AlBiO3 (space group C2/c, no. 15)
functional: DFT (r2SCAN)
conduction-band effective mass along the [10−1] axis: 0.23 m0
electron effective mass m_e* along the b direction: 0.39 m0
conduction-band effective mass along the [101] axis: 0.48 m0

UNa2O4 (space group Pccn, no. 56)
functional: r2SCAN + SOC
valence-band spin splitting: 0.00 meV
valence-band spin-splitting coefficient α: 0.00 eV Å
energy separation of the spin-split conduction bands: 0.00 meV
conduction-band spin-splitting coefficient α: 0.00 eV Å

Li3YSe3 (space group R-3)
functional: DFT (r2SCAN)
band gap E_g neglecting spin-orbit coupling (r2SCAN): 2.94 eV

Co2Dy3Ge4 (space group C2/m, no. 12)
functional: DFT (r2SCAN)
V/N: 19 Å^3/atom